First-principles data

DFT-HSE06 predicts that HfO5Y2 (space group C2/c, no. 15) has a calculated largest energy gap near the Fermi level of 6.247 eV and a calculated HOMO-LUMO gap of 6.247 eV. DFT-r2SCAN gives a carbon substitutional on oxygen (CO) (next to 4 La) in La2O7Zr2 pyrochlore (1 in 28) a calculated largest energy gap near the Fermi level of 2.402 eV and a calculated HOMO-LUMO gap of 0.000 eV. GW (G₀W₀@r2SCAN) gives MgIn2SnO6 (space group R3) a calculated largest energy gap near the Fermi level of 3.466 eV and a calculated HOMO-LUMO gap of 3.466 eV. DFT-HSE06 predicts that a selenium substitutional on tellurium (SeTe) (6-fold site) in AgBaBiTe3 (space group P21/m, no. 11) (16.7% Se) has a calculated largest energy gap near the Fermi level of 1.559 eV and a calculated HOMO-LUMO gap of 1.559 eV. DFT (LDA) predicts that a sodium substitutional on magnesium (NaMg) in MgMnO6Sc2 (space group R-3, no. 148) (1 in 4) has a calculated largest energy gap near the Fermi level of 1.528 eV and a calculated HOMO-LUMO gap of 0.000 eV. DFT-HSE06 gives a carbon substitutional on nitrogen (C_N) (6-fold site) in Ba2N3V (space group Cmcm, no. 63) (1 in 18) a calculated largest energy gap near the Fermi level of 1.385 eV, a calculated HOMO-LUMO gap of 1.385 eV, a net spin magnetisation per cell of 1 μ_B and a maximum local spin moment of 0.387 μ_B. TASK predicts that BaLaNO (space group R3m) has a calculated largest energy gap near the Fermi level of 1.862 eV and a calculated HOMO-LUMO gap of 1.862 eV. Experimentally, PdS (P42/m) has a band gap of 1.6 eV (approximate, n-type). DFT-HSE06 gives vysotskite (PdS) a calculated largest energy gap near the Fermi level of 0.877 eV and a calculated HOMO-LUMO gap of 0.877 eV.